First-principles data

r²SCAN+rVV10 predicts that C2H3CuO2 [P21/m, No. 11] has a crystallographic density Dx of 2.80 g/cm^3. r2SCAN predicts that BaW2P2 [I4/mmm] (remark: elastically unstable) has a crystallographic density Dx of 9.00 g/cm^3. r2SCAN gives CaAu6Al [P4/mmm, No. 123] (remark: elastically unstable) a crystallographic density Dx of 12.9 g/cm^3. r2SCAN gives YAg(CO3)2 [C2/c] a crystallographic density Dx of 4.28 g/cm^3.